Computed values

RPBE on r2SCAN geometries gives an extra Zn atom in amorphous ZrB2 (relaxed from the largest voids, mean over sites) (remark: the same calculation in r2SCAN missed its lab check; a learned potential made the glass; single hops understate the barrier to diffusion) a lowest hopping barrier (single jump) of 1.76 eV and an E_sol(TS) of the lowest-barrier hop, ref. bulk Zn of 2.47 eV.
PBEsol on r2SCAN geometries predicts that Zr interstitial in a-Ta39Al14N47 (initially placed in the largest voids and relaxed, averaged over sites) (remark: the same calculation in r2SCAN missed its lab check; a learned potential made the glass; some hops end in hardly any well; other atoms move most in some hops; single hops understate the barrier to diffusion) has a lowest hopping barrier (single jump) of 2.89 eV and an E_sol(TS) of the lowest-barrier hop, ref. bulk Zr of 2.09 eV.
r²SCAN gives an extra P atom in amorphous W36Si14N50 (relaxed from the largest voids, mean over sites) (remark: this method missed its lab check; a learned potential made the glass; some hops end in hardly any well; some hops don't start from their lowest state; the glass settled further at some sites; single hops understate the barrier to diffusion) a lowest hopping barrier (single jump) of 1.31 eV and an E_sol(TS) of the lowest-barrier hop, ref. bulk P of 1.58 eV.
RPBE on r2SCAN geometries predicts that Mg interstitial in a-Ti38B25N37 (initially placed in the largest voids and relaxed, averaged over sites) (remark: the same calculation in r2SCAN missed its lab check; a learned potential made the glass; other atoms move most in some hops; single hops understate the barrier to diffusion) has a lowest hopping barrier (single jump) of 1.41 eV and an E_sol(TS) of the lowest-barrier hop, ref. bulk Mg of 1.35 eV.
r²SCAN predicts that Ge interstitial in a-Ru50Ti50 (initially placed in the largest voids and relaxed, averaged over sites) (remark: this method missed its lab check; a learned potential made the glass; single hops understate the barrier to diffusion) has a lowest hopping barrier (single jump) of 1.02 eV.
r²SCAN gives Si interstitial in a-ZrB2 (initially placed in the largest voids and relaxed, averaged over sites) (remark: this method missed its lab check; a learned potential made the glass; other atoms move most in some hops; single hops understate the barrier to diffusion) a lowest hopping barrier (single jump) of 1.61 eV and an E_sol(TS) of the lowest-barrier hop, ref. bulk Si of 1.98 eV.
r²SCAN predicts that La interstitial in a-Zr41Si11N48 (initially placed in the largest voids and relaxed, averaged over sites) (remark: this method missed its lab check; a learned potential made the glass; other atoms move most in some hops; single hops understate the barrier to diffusion) has a lowest hopping barrier (single jump) of 2.24 eV.
PBEsol on r2SCAN geometries predicts that Zn interstitial in a-Ta75Si25 (initially placed in the largest voids and relaxed, averaged over sites) (remark: the same calculation in r2SCAN missed its lab check; a learned potential made the glass; some hops don't start from their lowest state; single hops understate the barrier to diffusion) has a lowest hopping barrier (single jump) of 0.72 eV and an E_sol(TS) of the lowest-barrier hop, ref. bulk Zn of 1.85 eV.
r²SCAN predicts that Nb interstitial in a-Ti42Si8N50 (initially placed in the largest voids and relaxed, averaged over sites) (remark: this method missed its lab check; a learned potential made the glass; some hops end in hardly any well; single hops understate the barrier to diffusion) has a lowest hopping barrier (single jump) of 1.41 eV and an E_sol(TS) of the lowest-barrier hop, ref. bulk Nb of 1.13 eV.
RPBE on r2SCAN geometries predicts that Ta interstitial in a-Ni55W45 (initially placed in the largest voids and relaxed, averaged over sites) (remark: the same calculation in r2SCAN missed its lab check; a learned potential made the glass; single hops understate the barrier to diffusion) has a lowest hopping barrier (single jump) of 2.29 eV.
PBEsol on r2SCAN geometries predicts that Bi interstitial in a-TiSi (initially placed in the largest voids and relaxed, averaged over sites) (remark: the same calculation in r2SCAN missed its lab check; a learned potential made the glass; single hops understate the barrier to diffusion) has a lowest hopping barrier (single jump) of 1.94 eV and an E_sol(TS) of the lowest-barrier hop, ref. bulk Bi of 3.52 eV.
RPBE on r2SCAN geometries gives Ga interstitial in a-NbN (initially placed in the largest voids and relaxed, averaged over sites) (remark: the same calculation in r2SCAN missed its lab check; a learned potential made the glass; other atoms move most in some hops; single hops understate the barrier to diffusion) a lowest hopping barrier (single jump) of 1.90 eV.
r²SCAN predicts that an extra La atom in amorphous Ru46W28N26 (relaxed from the largest voids, mean over sites) (remark: this method missed its lab check; a learned potential made the glass; a lower path may be missing; single hops understate the barrier to diffusion) has a lowest hopping barrier (single jump) of 3.29 eV.
RPBE on r2SCAN geometries gives Pt interstitial in a-Ru50Ti50 (initially placed in the largest voids and relaxed, averaged over sites) (remark: the same calculation in r2SCAN missed its lab check; a learned potential made the glass; single hops understate the barrier to diffusion) a lowest hopping barrier (single jump) of 1.03 eV.
r²SCAN gives Hf interstitial in a-Cu50Zr50 (initially placed in the largest voids and relaxed, averaged over sites) (remark: this method missed its lab check; a learned potential made the glass; other atoms move most in some hops; single hops understate the barrier to diffusion) a lowest hopping barrier (single jump) of 1.03 eV.
PBEsol on r2SCAN geometries predicts that La interstitial in a-Ta75Si25 (initially placed in the largest voids and relaxed, averaged over sites) (remark: the same calculation in r2SCAN missed its lab check; a learned potential made the glass; other atoms move most in some hops; single hops understate the barrier to diffusion) has a lowest hopping barrier (single jump) of 2.22 eV and an E_sol(TS) of the lowest-barrier hop, ref. bulk La of 5.11 eV.
RPBE on r2SCAN geometries predicts that an extra Hf atom in amorphous W36Si14N50 (relaxed from the largest voids, mean over sites) (remark: the same calculation in r2SCAN missed its lab check; a learned potential made the glass; single hops understate the barrier to diffusion) has a lowest hopping barrier (single jump) of 2.45 eV.
r²SCAN predicts that an extra P atom in amorphous ZrB2 (relaxed from the largest voids, mean over sites) (remark: this method missed its lab check; a learned potential made the glass; other atoms move most in some hops; single hops understate the barrier to diffusion) has a lowest hopping barrier (single jump) of 1.32 eV and an E_sol(TS) of the lowest-barrier hop, ref. bulk P of 1.35 eV.
RPBE on r2SCAN geometries predicts that Ti interstitial in a-Ru50Zr50 (initially placed in the largest voids and relaxed, averaged over sites) (remark: the same calculation in r2SCAN missed its lab check; a learned potential made the glass; some hops end in hardly any well; single hops understate the barrier to diffusion) has a lowest hopping barrier (single jump) of 1.11 eV.
PBEsol on r2SCAN geometries gives an extra Au atom in amorphous Ta40W35Si25 (relaxed from the largest voids, mean over sites) (remark: the same calculation in r2SCAN missed its lab check; a learned potential made the glass; other atoms move most in some hops; the glass settled further at some sites; single hops understate the barrier to diffusion) a lowest hopping barrier (single jump) of 1.18 eV and an E_sol(TS) of the lowest-barrier hop, ref. bulk Au of 2.22 eV.
r²SCAN gives K interstitial in a-W4N (initially placed in the largest voids and relaxed, averaged over sites) (remark: this method missed its lab check; a learned potential made the glass; single hops understate the barrier to diffusion) a lowest hopping barrier (single jump) of 3.41 eV and an E_sol(TS) of the lowest-barrier hop, ref. bulk K of 7.67 eV.
PBEsol on r2SCAN geometries gives Au interstitial in a-Hf41Si11N48 (initially placed in the largest voids and relaxed, averaged over sites) (remark: the same calculation in r2SCAN missed its lab check; a learned potential made the glass; single hops understate the barrier to diffusion) a lowest hopping barrier (single jump) of 1.36 eV and an E_sol(TS) of the lowest-barrier hop, ref. bulk Au of 1.28 eV.
PBEsol on r2SCAN geometries gives Ga interstitial in a-Ni50Zr50 (initially placed in the largest voids and relaxed, averaged over sites) (remark: the same calculation in r2SCAN missed its lab check; a learned potential made the glass; single hops understate the barrier to diffusion) a lowest hopping barrier (single jump) of 0.77 eV.
PBEsol on r2SCAN geometries gives Bi interstitial in a-Cu50Ta50 (initially placed in the largest voids and relaxed, averaged over sites) (remark: the same calculation in r2SCAN missed its lab check; a learned potential made the glass; other atoms move most in some hops; single hops understate the barrier to diffusion) a lowest hopping barrier (single jump) of 1.04 eV.